DFT results

- Na4InBr5 in I4/m, no. 87, (100) surface plane, thickness t = 9.6 Å: sX-LDA calculated VBM–CBM gap 3.25 eV
- LaLuNi2Sn in Cmmm, no. 65: PET-OMat-S (machine-learned potential) volume per atom 20.6 Å3/atom
- In6NP4As in R3, no. 146: GGA-PBEsol formation energy from the elements -0.12 eV per atom
- MgRu2B2 in P4/mbm: optB88-vdW average DOS within approximately ±0.4 eV of the Fermi level 0.405 states/eV per atom
- Cu2HgGeTe4 in Pmn21, no. 31: GGA-PBEsol formation energy from the elements -0.05 eV per atom
- Zr7TiN8 in P4/mmm, no. 123: LDA average DOS within approximately ±0.4 eV of the Fermi level 0.346 states/eV per atom
- Sr3STeSe in P2/m, no. 10: PBEsol+D3(BJ) directionally averaged hole effective mass (harmonic mean) 0.373 m0
- nickel(II) perrhenate in P-3m1, no. 164, 2D sheet, 2-layer: rVV10 (remark: doubtful) average electron effective mass 4.32 m0
- SrAg2GaGe in I4mm, (100) surface, 6.7 Å film: r²SCAN average DOS within approximately ±0.2 eV of the Fermi level 0.495 states/eV per atom
- Fe4Pt2Pd3 in C2/m, no. 12, (100) surface plane, thickness t = 12.0 Å: r²SCAN average DOS within approximately ±0.2 eV of the Fermi level 0.748 states/eV per atom, largest on-site spin moment 3.400 μ_B
- BaPtZn3 in I4mm, no. 107, (100) surface plane, thickness t = 8.8 Å: PET-OMAD-S (machine-learned potential) (remark: doubtful: the cells may differ in a second way, such as a distortion that only some of them made, so their differences needn't come from the stated change) surface energy γ 0.59 J m⁻²
- NbRu2RhAl2 in P4mm, no. 99: GGA-PBEsol lowest q = 0 optical phonon frequency ν_opt (minus sign if imaginary) 111.4 1/cm
- Li2TiN2 in P-3m1, (11-20) surface, 9.1 Å film: rev-vdW-DF2 IP 3.98 eV
- RaPdO3 in P63mc, no. 186, Cu_Pd defect, 1 of 6 replaced: HSE06 total magnetic moment per cell 1 μ_B, largest on-site spin moment 0.441 μ_B
- CrTi2ZrN4 in R3m, no. 160: GGA-PBEsol magnetic moment per atom 0.25 μ_B/atom
- AgBS2, (001) film, about 9 Å thick (on the ordered crystal's own axes), with Te for the outermost S: HSE06 calculated lowest direct band-gap energy E_dir 2.372 eV